Computed values

Within TASK, a two-dimensional structure of I4MoOTl (#5) (1L nanosheet) (remark: not the ground state) is found to have an electron affinity of 5.1 eV.
Substitutional S on the O site (SO) (site 1 of 3) in Fe4O11Sr4 (#65) (1-in-22 replacement) was studied in GGA-PBEsol (remark: not the ground state), where its substitution energy equals 3.3 eV.
the BiHfZr (110) surface (#107) (d_slab = 13.2 Å) was studied in r2SCAN+SOC, where its work function equals 3.8 eV.
Within GGA-PBEsol, Cd5O6Zn (#157) is found to have a shear modulus (Hill average) of 19.06 GPa, a Young's modulus (Hill average) of 54.08 GPa, an energy of mixing from ZnO and CdO in the P63mc structure of 5.363 meV/atom, a Poisson's ratio (Hill average) of 0.418, a longitudinal speed of sound in a polycrystal of 4.549 km/s and a transverse speed of sound in a polycrystal of 1.705 km/s.